DFT results

compound  symmetry  case  method  remark  result
Mo2C  Pbcn  Zr migration by the vacancy mechanism, on Mo's site, paired with a vacancy of Mo, axes a < c < b, rich limits set by the pure elements or spontaneous vacancies, ignoring other compounds  r²SCAN  this method missed its lab check; diffusion in real samples may be far faster  E_a for diffusion, equilibrium c_v, Mo-rich 5.07 eV; E_a for diffusion, equilibrium c_v, C-rich 4.81 eV
cobalt metal  Fm-3m  S_i, ferromagnetic state, most favorable site, S–Co coordination number 6  RPBE  -  shortest S-Co interatomic distance 2.05 angstrom; d(S–nearest ideal Co site) 1.78 angstrom
silicon (001)-2x1 passivated with chlorine except at the sites involved  -  reaction P(SiH3)3(g) → P(SiH3)2* + SiH3* (dissociative adsorption) at the two atoms of one dimer (bare Si and bare Si), slab area 2.36 nm² per cell  HSE06-D3(BJ)//r2SCAN+rVV10 with a ωB97M-V cluster correction  r2SCAN+rVV10 missed its lab check on barriers  energy barrier relative to the adsorbed reactants 0.47 eV; transition state energy E_TS referenced to the non-interacting reactants -1.04 eV; ΔE‡_rev 1.32 eV; effective barrier (largest climb from any state to a later one along the reaction path) 0.47 eV
bare (110)-oriented niobium surface  -  ordered monolayer of the thiol C10H5F17S (R-SH → RS* + ½ H2, R = 1H,1H,2H,2H-perfluorodecyl), 2.61 × 10¹⁴ molecules/cm², 1 per cell  optB88-vdW on rev-vdW-DF2 geometries  not checked against measurements  reaction energy per molecule relative to the uncoated surface and gas-phase molecules (negative = favorable) -3.75 eV